Calculated properties

| compound | symmetry | case | method | remark | result |
|---|---|---|---|---|---|
| Ge$_2$V$_2$Te$_5$ | P$\bar{3}$m1 | P-3m1 order with 0% unlike pairs | rVV10 | - | mass density 5.964 g cm⁻³; avg. NN distance r$_{NN}$ 2.830 Å; a-axis length 4.071 Å; c 34.34 Å |
| TaNbMo$_2$P$_4$ | Amm2 | +3% biaxial strain in the (001) plane, other dimensions held | r2SCAN meta-GGA | - | avg. NN distance r$_{NN}$ 2.527 Å; minimum first-shell coordination distance d$_{min}$ of Nb 2.563 Å; largest Nb–ligand distance in the first coordination shell 2.581 Å |
| LaAlTa$_2$O$_8$ | C2 | - | mBJ | - | calculated smallest direct gap 4.903 eV |
| NiAg$_2$In | P3m1 | - | PET-OMat-S (machine-learned potential) | - | lowest zone-centre optic mode frequency (negative when imaginary) 66.12 cm^-1 |
| B$_3$N$_2$As | C2/m | - | rev-vdW-DF2 | - | cell volume per atom 9.9 A^3/atom |
| ordered SnS$_{1.75}$Te$_{0.25}$ | R3m | +2% biaxial strain in the (0001) plane, other dimensions held | HSE06 hybrid DFT | - | calculated smallest direct gap 1.059 eV |
| Cu$_4$SnAs$_{10}$ | R3m | - | MACE-MPA-0 (machine-learned potential) | - | cell volume per atom 22.9 A^3/atom |
| fluorite-type magnesium difluoride | - | - | r2SCAN+D3(BJ) | - | CBM effective mass 0.51 m0 |
| GaAl$_5$N$_5$As | P3m1 | - | rVV10 | - | a-axis length 3.117 Å; c 18.72 Å; mass density 3.685 g cm⁻³; avg. NN distance r$_{NN}$ 1.960 Å |
| WTi$_2$VS$_8$ | Cmm2 | +1.2% biaxial strain in the (001) plane | GFN1-xTB (tight binding) | doubtful: it relaxed to a cell whose proportions differ from the given one's by over 8% | D(E) averaged from about 0.4 eV below to about 0.4 eV above E$_F$ 1.364 states/eV per atom; strain-induced change in total energy 2.373 meV per atom; mean in-plane stress (negative in compression) 1.688 GPa |
| CrFeB$_2$ | Pmc2$_1$ | - | GGA-PBE | - | calculated band gap 0.00 eV |
| brookite titanium(IV) oxide | Pbca | +1% biaxial strain in the (001) plane, other dimensions held | GGA-PBEsol | - | avg. NN distance r$_{NN}$ 1.886 Å; minimum first-shell coordination distance d$_{min}$ of O 1.865 Å; largest O–ligand distance in the first coordination shell 2.072 Å |